DFT results

The (11-20) surface of Sm6Os5Be7 intermetallic (P63/mcm) was studied in r2SCAN meta-GGA, where its work function equals 2.5 eV.

BGdMgO4 (Pnma) was studied in r2SCAN meta-GGA (remark: the magnetic order is undecided), where its highest magnetic moment on any atom equals 6.84 Bohr magnetons, its μ_0M_s equals 0.00 T and its energy advantage of parallel spin alignment over the best alternative arrangement equals 0.0 meV per magnetic atom.

Within HSE06 hybrid DFT, Na4Mo3Te5 (sodium molybdenum telluride) (P21/c) is found to have a calculated band-gap energy of 0.5 eV.

CaCu2GeS4 (I-42m) was studied in r2SCANh, where its cell volume per atom equals 20 Å³ per atom.

PaMnGe (Pnma) was studied in r2SCAN meta-GGA, where its enthalpy of formation equals -0.4 eV/atom.

Within HSE06 hybrid DFT, GaLiO13Sn2Ta2Zr (P21) is found to have an enthalpy of formation of -2.5 eV/atom.

C3Mg5Nb2O6Ti2 (P-3m1) was studied in r2SCAN, with faces that a learned potential relaxed and DFT didn't, where its 5 nm particle formation energy from slabs optimized with a machine learning potential rather than DFT equals -2.073 eV/atom.

Ag2GeSe4Zn (I-42m) was studied in r2SCAN+rVV10, where its net spin moment equals 0.0 μB/atom.

HfTaN2 (hafnium tantalum nitride) (P63/mmc) was studied in r2SCAN meta-GGA, where its mass density equals 14.56 g/cc, its energy relative to competing phases equals 171 meV atom⁻¹, its E_coh per atom equals 7.44 eV/atom and its Fermi-level density of states equals 0.45 per eV per atom.

Within r2SCAN meta-GGA, Sc2CoIn8 intermetallic (P4/mmm) is found to have a mean formation energy of a set of vacancies of 0.28 eV.

The (131) surface of Ti3CuO (Cmcm) was studied in r2SCAN meta-GGA, where its γ_surf equals 2.1 J/m².

Within r2SCAN with the RPA's correction, V_{N}^{0} in Ti4MoN5 (titanium molybdenum nitride) (I4/m) is found to have a N vacancy formation energy with RPA correction of 1.29 eV.

Within r2SCAN+rVV10, HLi2O4V (P21) is found to have a shear modulus of 23 GPa and an E of 60 GPa.

Sr2Ti6O13 (C2/m) was studied in r2SCAN+U, where its mass density equals 4.28 g/cc and its energy relative to competing phases equals 16 meV atom⁻¹.

a (110)-oriented B2N4Sr3 surface (Pm-3m) was studied in r2SCAN+rVV10 (remark: may be polar), where its γ_surf equals 1.4 J/m².

Within HSE06 hybrid DFT, BrGeP (Pnnm) is found to have a calculated band-gap energy of 2.7 eV.

Within r2SCAN meta-GGA, In2Rh2O7 (indium rhodium oxide) (Fd-3m) is found to have a net spin moment of 0.2 μB/atom.

Ti9C6Sb2 (C2/m) was studied in r2SCAN meta-GGA, where its shear modulus equals 98 GPa and its E equals 243 GPa.

O7P2V (P-1) was studied in r2SCAN meta-GGA, where its shear modulus equals 40 GPa and its E equals 92 GPa.

Within r2SCAN meta-GGA, the (010) surface of CoAl3 intermetallic (C2/m) (NSP calculation) is found to have a work function of 4.6 eV.

Within r2SCAN+U, Co2Ga4O9 (cobalt gallium oxide) (C2/m) is found to have an enthalpy of formation of -1.8 eV/atom.

NaBaBe3As3 (P4/nmm) was studied in r2SCAN+rVV10, where its cell volume per atom equals 19 Å³ per atom.

Within r2SCAN meta-GGA, Ge2NbN4 (P63/mmc) is found to have a shear modulus of 72 GPa and an E of 176 GPa.

Within r2SCAN meta-GGA, the (001) surface of Ta12Au6N5 (C2/m) (slab: large) is found to have a ΔE_H* (r2SCAN) of -0.05 eV.

Within r2SCANh, Ba2CrNi8O32Sr2V7 (P1) is found to have an Eg (r2SCANh) of 1.91 eV and a minimum direct gap minus fundamental gap from r2SCANh of 0.00 eV.

Within HSE06 hybrid DFT, Eu2Hf2O7 (Fd-3m) is found to have a calculated band-gap energy of 3.0 eV.

Within r2SCAN meta-GGA, Sr5Pt2Zn5 intermetallic (C2/m) is found to have a shear modulus of 17 GPa and an E of 44 GPa.

The (10-1) surface of Na5VWSe8 (C2) was studied in r2SCAN+rVV10 (remark: perhaps lowered by a distortion), where its γ_surf equals 0.3 J/m².

MgCd2Se3 (magnesium cadmium selenide) (Cmc21) was studied in HSE06 hybrid DFT, where its calculated smallest direct band-gap energy Eg,dir equals 2.29 eV and its calculated band-gap energy (incl. SOC) equals 2.15 eV.

Ca5LaCoGe5 (calcium lanthanum cobalt germanide) (P21/m) was studied in r2SCAN meta-GGA, where its shear modulus equals 34 GPa and its E equals 82 GPa.

CaCo2O12Si3Y2 (I41/acd) was studied in r2SCAN+U, where its bulk modulus equals 166 GPa.

Cl2S2Ta (C2/m) was studied in r2SCAN+D4, where its cell volume per atom equals 22 Å³ per atom.